First-principles data

LaSc(BO3)2 (R-3c); DFT-r2SCAN; εs: 13.0
orthorhombic AuInP2 (C222_1); r2SCAN+rVV10; bulk modulus B0: 56 GPa
hexagonal NaBaAs (P6_3/mmc); r2SCAN+rVV10; calculated density: 4.38 g/cc; energy relative to the most stable decomposition products: 50 meV per atom; E_coh per atom: 3.17 eV atom⁻¹
tetragonal Sc2Ir5B3 (P4/mbm); DFT-r2SCAN; formation energy: -0.72 eV atom⁻¹